rhombohedral Ta₅Ti₃C₈ (No. 160) by DFT-HSE06 → density of states within about 0.4 eV of the Fermi energy 0.236 states/eV per atom
BaLaSb (I4/mmm), neutral N interstitial, 30-atom cell by r2SCAN+SOC → density of states within about 0.4 eV of the Fermi energy 0.991 states/eV per atom